Computed values

According to r2SCAN+U, harmonic, ClCoCu₆O₈ [Fm3̄m] (element: Co) has an RMS displacement of Co along one axis at 298 K (r2SCAN+U) of 0.073 angstrom.